DFT results

Compound & Space group & System & Theory & Remark & Energy relative to the P63mc (form 1) structure [meV/atom] \\
\hline
zinc-blende SiC & - & - & DFT (LDA) & doubtful: it includes the strain energy of another functional's geometry & 1.23 \\
2H-ZnS & - & B4-type starting model & PBE+D3(BJ) & doubtful: it includes the strain energy of another functional's geometry & 2.77 \\
HgS & P63mc & started as P63mc (form 2) & MACE-MPA-0 (machine-learned potential) & - & 0.93 \\